DFT results

When Ta/Cu(100) (single adatom, 1.5% biaxial compression) is calculated with transition-state theory on r2SCAN+rVV10 (remark: not checked against measurements; functionals disagree on its spin; the prefactor is assumed, and may be tenfold off), the adatom-surface atom exchange rate per path at 25 °C is 0.058 s⁻¹, the adatom-surface atom exchange rate per path at 100 °C is 32 s⁻¹, the adatom-surface atom exchange rate per path at 250 °C is 43000 s⁻¹ and the adatom-surface atom exchange rate per path at 400 °C is 2.3e+06 s⁻¹.

We ran ωB97X-D3(BJ) on the gas-phase reaction GaH$_{2}$F + H$_{2}$ → GaH$_{3}$ + HF and found that its length of the newly formed Ga–H bond in the first product is 1.57 Å, its Mayer bond order between the newly bonded Ga and H atoms in the first product is 0.96, its Ga Hirshfeld charge (first product) is 0.40 e, its length of the newly formed H–F bond in the second product is 0.93 Å and its MBO(H–F) for the new bond in the second product is 0.97.

When P63mc GaN containing 2.7×10²¹ cm⁻³ of As_N substitutional defects (6.25% of N sites) (regularly spaced neutral dopants, constrained to the pristine r2SCAN cell, no SO coupling) is calculated with TASK on r2SCAN geometries (remark: not checked against measurements), the E$_{C}$(doped) − E$_{C}$(undoped) with the host cores aligned is 0.004 eV, the retained spectral weight at the conduction band minimum (CBM) is 85 % and the arsenic character of the conduction band edge is 0.8 %.

We ran r2SCAN+rVV10 on fluorinated MgO(111) with 13.1 bridging F per nm² and 4.4 adsorbed HF per nm² (A = 0.92 nm² per surface cell) (remark: a rebuilt layer, which a real surface needn't reach) and found that its mean net Bader charge on added F coordinated to 4 Mg and lying more than 0.6 Å below at least one of them is -0.93 e and its d$_{avg}$(F–Mg) for introduced F bound to 4 Mg (the highest of them more than 0.6 Å above that F) is 2.069 Å.